Computed values

- rhombohedral tetraaluminium tricarbide, -1.5% uniaxial strain along [1-100]: CHGNet 0.3.0 (machine-learned potential) strain-induced change in total energy 1.332 meV per atom, uniaxial stress (tension positive) -2.276 GPa
- In2Ga3N5 (R3m): PET-OMAD-S (machine-learned potential) (remark: without LO-TO splitting) highest phonon wavenumber at q = 0 (without LO–TO splitting) 687 1/cm